DFT results

formula; symmetry; system; method; remark; result
tetragonal strontium gold arsenide (SrAu2As2); I4/mmm; -; BLYP; -; density of states within about 0.2 eV of the Fermi level 0.401 states/eV per atom
tetragonal NbRh intermetallic; P4/mmm; +1.6% biaxial strain in (100), no Poisson relaxation; SCAN; -; "density of states within about 0.2 eV of the Fermi level 0.802 states/eV per atom; mean Fermi velocity 6.225 10⁵ m/s; energy relative to the unstrained cell 13.39 meV/atom; mean in-plane stress, positive in tension 9.301 GPa"
orthorhombic Nb3V2Cr intermetallic; Cmmm; +3.6% biaxial strain in (001), no Poisson relaxation; rMS-RPBEl; doubtful: it relaxed to a cell whose proportions differ from the given one's by over 8%; "density of states within about 0.2 eV of the Fermi level 1.626 states/eV per atom; energy relative to the unstrained cell 46.04 meV/atom; mean in-plane stress, positive in tension 12.42 GPa"
HfTiSi; P4/nmm; +2.4% uniaxial strain along [110], other dimensions held; WC; -; density of states within about 0.2 eV of the Fermi level 0.837 states/eV per atom
rhombohedral Sc4Au3In intermetallic; R-3m; -; LDA (VWN); -; density of states within about 0.2 eV of the Fermi level 0.863 states/eV per atom
hexagonal lutetium carbide (LuC8); P6/mmm; in the unit cell of LaC8; r2SCAN+rVV10; -; density of states within about 0.2 eV of the Fermi level 0.243 states/eV per atom
Au4TeSe5; I4/m; -; optB88-vdW; -; density of states within about 0.2 eV of the Fermi level 0.425 states/eV per atom
tetragonal GeMoCSn; P-4m2; -; DFT-HSE06; -; density of states within about 0.2 eV of the Fermi level 0.342 states/eV per atom